Calculated properties

r2SCAN+rVV10 run on amorphous SiO2 with 4.1 OH per nm², reaction [C4H12NSi]* + Ru(chd)(CO)3 → [C4H12NSi]Ru(chd)(CO)2* + CO (Ru(chd)(CO)3 = tricarbonyl(1,3-cyclohexadiene)ruthenium) at a full inhibitor layer of bis(dimethylamino)dimethylsilane (bound by SiMe2(NMe2)2 + H* → SiC4H12N* + C2H7N; 2.1 per nm²), less one molecule per cell,, 1.45 nm² cell (remark: an unconfirmed saddle; one patch of a glass that a learned potential made; the reference layer relaxed to a lower form; the slab has a lower form) finished: q_Bader of the reacting N atom at the transition state = -1.48 e, q_Bader of the reacting Ru atom at the transition state = 0.80 e, q_Bader of the reacting C atom at the transition state = 1.14 e
r2SCAN+rVV10 run on a-Si3N4 with 4.3 NH2/nm² and 4.3 NH/nm², reaction N-H* + MoO2(acac)2 → N-MoO2(acac)* + Hacac (MoO2(acac)2 = bis(acetylacetonato)dioxomolybdenum) at a full inhibitor layer of acetylacetone (enol) (bound by Hacac + NH2* → C5H7O2* + NH3; 3.4 per nm²), less one molecule per cell,, 1.16 nm² periodic slab model (remark: one patch of a glass that a learned potential made; the slab has a lower form) finished: q_Bader of the reacting N atom at the transition state = -1.63 e, q_Bader of the reacting H atom at the transition state = 0.61 e, q_Bader of the reacting Mo atom at the transition state = 2.69 e, q_Bader of the reacting O atom at the transition state = -1.22 e
r2SCAN+rVV10 run on AlN(0001), with three F for every four top Al atoms, etch step *AlF + *N + HF(g) + H2O(g) → *AlF-F + *N-H + H2O(g) (HF splitting its H-F bond over AlF and N, with H2O as the proton's relay), before the step, one N at the site has bonded Al neighbors at 1.91, 1.93, 1.94 and 1.95 Å, simulation cell area 1.00 nm² (remark: other bonds change too; the polar slab has an unscreened field; the saddle covers only a later part of the step; charges from the smooth valence density) finished: QTAIM charge of the reacting N atom in the transition state = -2.29 e, QTAIM charge of the reacting Al atom in the transition state = 2.42 e, QTAIM charge of the reacting F atom in the transition state = -0.82 e, QTAIM charge of the reacting O atom in the transition state = -1.40 e
r2SCAN+rVV10 run on Ru (0001), bare, reaction [C5H7N2]* + Ru(tmm)(CO)3 → [C5H7N2]Ru(tmm)(CO)2* + CO (Ru(tmm)(CO)3 = tricarbonyl(trimethylenemethane)ruthenium) at a full inhibitor layer of 1,3-dimethylimidazol-2-ylidene (bound by IMe → C5H7N2* + ½ H2; 3.8 per nm²), less one molecule per cell,, 1.57 nm² periodic slab model finished: q_Bader of the reacting N atom at the transition state = -1.30 e, q_Bader of the reacting Ru atom at the transition state = 0.82 e, q_Bader of the reacting C atom at the transition state = 0.40 e